Ca2Pd3CuAs4 (space group P-4m2) / DFT-r2SCAN / reflectance (λ = 450 nm): 27 % / reflectance (λ = 550 nm): 48 % / reflectance (λ = 633 nm): 62 % / reflectance (λ = 650 nm): 64 %
hexagonal Mn5Si3 / DFT-r2SCAN / reflectance (λ = 450 nm): 49 % / reflectance (λ = 550 nm): 51 % / reflectance (λ = 633 nm): 54 % / reflectance (λ = 650 nm): 54 %
BaSr2Zn2Si2 (space group R-3m) / r²SCAN+rVV10 / reflectance (λ = 450 nm): 42 % / reflectance (λ = 550 nm): 46 % / reflectance (λ = 633 nm): 41 % / reflectance (λ = 650 nm): 41 %
Nb2RhPd6 (space group C2/m) / DFT-r2SCAN / reflectance (λ = 450 nm): 60 % / reflectance (λ = 550 nm): 60 % / reflectance (λ = 633 nm): 59 % / reflectance (λ = 650 nm): 59 %